Computed values

Compound  Space group  System  Functional  Result
Ru2CoNiSi8  P2/m  -  PBE  density of states within about 0.4 eV of the Fermi energy 0.368 states/eV per atom
TiCo₆Ge₆  No. 191  under biaxial strain of -3.6% in the (112̄0) plane  WC  density of states within about 0.4 eV of the Fermi energy 0.712 states/eV per atom
TiMoN₂  No. 156  under biaxial strain of -3% in the (101̄0) plane  SCAN  density of states within about 0.4 eV of the Fermi energy 0.391 states/eV per atom
Cr₂AgTe₄  No. 227  (001) in-plane biaxial strain of +1%, no out-of-plane cell relaxation  PBEsol  density of states within about 0.4 eV of the Fermi energy 0.333 states/eV per atom; spin polarisation in the vicinity of the Fermi level 37.32 %; maximum spin magnetic moment on a single atom 2.921 μ_B; E(ε) − E(0) 2.029 meV/atom; mean biaxial stress (tension positive) 1.275 GPa